Calculated properties

Q: What does DFT (PBEsol) give for SrNbNO2 (space group P4mm) (remark: doubtful)?
A: The static permittivity is 35.

Q: What does DFT (r2SCAN) give for zinc-blende aluminum phosphide (space group #216) (biaxial ε∥ = +1.5%, (111) plane)?
A: The static permittivity is 10.
In the lab, unstrained AlP (zincblende, F-43m) shows a static permittivity of 9.8.

Q: What does DFT (PBEsol) give for zinc-blende magnesium telluride (uniaxially strained by -1% along [001])?
A: The static permittivity is 8.
Experimentally, unstrained MgTe (β, wurtzite, P63mc) has a static permittivity of 6.1.

Q: What does DFT (PBEsol) give for Pb3SiO6 (space group #148) (remark: doubtful)?
A: The static permittivity is 56.

Q: What does DFT (r2SCAN) give for α-rhombohedral boron?
A: The static permittivity is 9.
Experiment gives B (phase not stated) a static permittivity of 12 (at radio frequencies, approximate).

Q: What does DFT (r2SCAN) give for beta-Ga2O3 (space group C2/m) (+3% biaxial strain in the (010) plane, other dimensions held)?
A: The static permittivity is 12.
As measured, unstrained Ga2O3 (β, C2/m) has a static permittivity of 10.2 (297 K, at 5 to 500 kHz).

Task: estimate the DFT (r2SCAN) result for HfTi2SiC4 (space group #156) (biaxial ε∥ = +1.6%, (0001) plane) (remark: doubtful).
Answer: static permittivity 23

Task: estimate the DFT (r2SCAN) result for tin sesquioxide (space group #14) (biaxial ε∥ = -1.5%, (001) plane).
Answer: static permittivity 17

Q: What does DFT (LDA) give for NaIn2I3 (space group #71)?
A: The static permittivity is 17.

Task: estimate the r²SCAN+D3(BJ) result for Mg3S2Se (space group Immm).
Answer: static permittivity 15

Q: What does DFT (PBEsol) give for Ca3AlGa2Si2TaO14 (space group C2)?
A: The static permittivity is 24.

Task: estimate the DFT (PBEsol) result for MgCd2Te3 (space group #36) (uniaxially strained by -2.25% along [001]) (remark: doubtful).
Answer: static permittivity 10

Task: estimate the DFT (PBEsol) result for BaB2HfO6 (space group #148).
Answer: static permittivity 14

Task: estimate the DFT (r2SCAN) result for K2SnSe3 (space group #2).
Answer: static permittivity 8

Task: estimate the DFT (r2SCAN) result for BaSrCa2S4 (space group #65).
Answer: static permittivity 16

Task: estimate the DFT (PBEsol) result for BeCdSeTe (space group #9).
Answer: static permittivity 11

Q: What does DFT (r2SCAN) give for Ga4Se3S5 (space group #1) (biaxial ε∥ = +1.2%, (001) plane)?
A: The static permittivity is 9.

Q: What does DFT (r2SCAN) give for MgCdSSe (space group #156) (+3% biaxial strain in (0001), no Poisson relaxation)?
A: The static permittivity is 9.

Task: estimate the DFT (PBEsol) result for CsRbTeF6 (space group P3) (-0.5% biaxial strain in the (0001) plane).
Answer: static permittivity 9

Q: What does r²SCAN+D3(BJ) give for Na2PdH6 (space group #225) (uniaxially strained by +3% along [001])?
A: The static permittivity is 7.

Q: What does SG4 give for FrK2F3 (space group #164) (+2.4% strain along the [0001] axis, no transverse cell relaxation)?
A: The static permittivity is 9.

Task: estimate the DFT (PBEsol) result for KRbAl2Se4 (space group #6) (lattice parameters set to KRbAl2S4 values).
Answer: static permittivity 8

Task: estimate the DFT (PBEsol) result for Mg5Se2Te3 (space group I-4m2) (+1.6% uniaxial strain along [001]).
Answer: static permittivity 8

Q: What does DFT (r2SCAN) give for Ga4CO4 (space group #82) (uniaxially strained by +0.5% along [110])?
A: The static permittivity is 8.